First-principles data

| Compound | Space group | Method | Result |
|---|---|---|---|
| CuPd2Br2Cl4 | P-1 | r2SCAN+rVV10 | maximum on-site magnetic moment 0.58 μ_B; μ_0M_s 0.00 T; energy gain of the FM state over the most stable alternative spin configuration -3 meV per magnetic atom |
| TaRe | Fd-3m | DFT (PBE) | net spin moment 0.00 Bohr magnetons per atom |
| Ti5W2Os5Si6 | P1 | DFT (PBE) | net spin moment 0.00 Bohr magnetons per atom |
| Ba3Tm2S6 | Cmcm | HSE06 hybrid DFT | formation enthalpy -2.25 eV/atom |